First-principles data

According to DFT-r2SCAN, SrAl2Ge2 in P-3m1 has a magnetic moment of 0.00 μB/atom.
At the the study of doping limits (r2SCAN, against HSE06's band edges) level, β-AgVO3 in Cm shows a n-type doping limit below the conduction-band bottom of 0.78 eV.